DFT results

DFT (LDA) gives Hf2TiRuN4 in Pmmm (at a pressure of 6 GPa) a cell volume per atom of 10 A^3/atom.

AM05 predicts that TiAl in P-6m2 (at 12 GPa) has a D(E) averaged from about 0.2 eV below to about 0.2 eV above EF of 1.133 states/eV per atom and a mean carrier speed at the Fermi energy of 3.182 10⁵ m/s.

DFT-PBE predicts that ordered Sc0.25In0.25Al0.5N in P2/m ((001) biaxial strain, ε = -1%) has a longest Al–neighbour distance in the first coordination sphere of 2.115 angstrom and an ε⊥ (normal to the (001) plane) of 0.356 %.

DFT-PBE predicts that Sr2OTe in R-3m has a lowest Γ-point phonon frequency excluding acoustic modes (imaginary reported as negative) of 83.46 1/cm.

SCAN predicts that TiWN in Cm has a calculated energy gap of 0.0 eV.

PBE+D3(BJ) predicts that VHfTaSe6 in P3m1 (-1.5% biaxial strain in the (0001) plane) has a D(E) averaged from about 0.2 eV below to about 0.2 eV above EF of 0.455 states/eV per atom, a spin polarization near EF of 20.06 %, a largest local spin magnetic moment μ_spin of 1.046 μ_B, a strain energy of 4.235 meV atom⁻¹ and an avg. in-plane stress (+ = tension) of -1.921 GPa.

SevenNet-l3i5 (machine-learned potential) predicts that ScBi2RuO6 in R3 has a single-crystal elastic constant C44 of 49.51 GPa, a νH of 0.349, a polycrystalline longitudinal elastic wave velocity vl of 4.519 km s⁻¹, a transverse wave speed cT in a polycrystalline solid of 2.176 km s⁻¹ and a Debye temperature derived from elastic moduli of 306.9 K.

r2SCAN+D3(BJ) gives WNbO4 in P-6m2 (under biaxial strain of -3% in the (0001) plane, other dimensions fixed) a D(E) averaged from about 0.2 eV below to about 0.2 eV above EF of 0.423 states/eV per atom.

MACE-MPA-0 (machine-learned potential) gives Mn3Ni2AgP3 in Amm2 ((001) biaxial strain, ε = +0.8%) a strain energy of 0.843 meV atom⁻¹ and an avg. in-plane stress (+ = tension) of 1.294 GPa.

hybrid DFT (HSE06) gives a sheet of BiInSeTe2 a calculated energy gap of 1.2 eV.

PBE+D3(BJ) gives ordered BiSbS1.5Te1.5 in Cm a cell volume per atom of 29 A^3/atom.

DFT (r2SCAN) predicts that MgZn4CoO6 in P3m1 (remark: not the ground state) has a magnetization M of 0.3 Bohr magnetons per atom.

DFT (LDA) predicts that RhIr2NbO8 in Imm2 has a D(E) averaged from about 0.4 eV below to about 0.4 eV above EF of 0.344 states/eV per atom.

rSCAN predicts that a sheet of Nb2Se3Te has a calculated energy gap of 0.0 eV.

SevenNet-l3i5 (machine-learned potential) gives BaAg2Se2 in P-3m1 a formation energy per atom of -0.9 eV/atom.

HSE06@PBE gives ordered In0.25Ga0.75Se0.75S0.25 in P3m1 ((0001) biaxial strain, ε = -0.8%) a calculated smallest direct gap of 1.600 eV.